compound & case & method & remark & ²⁷Al isotropic hyperfine coupling constant [MHz] & b(²⁷Al) = (A_∥ − A_iso)/2 [MHz] \\
\hline
aluminum nitride & titanium–oxygen defect pair (TiAl–ON), charge -1, spin 3/2, about C1 symmetry, nucleus: Al with 4 N at 1.87 to 1.90 Å, 5.3 Å from the atom with the most spin & DD-PBE0 on HSE06 geometries & the isotropic part lacks core polarization & 8.31 & 0.51 \\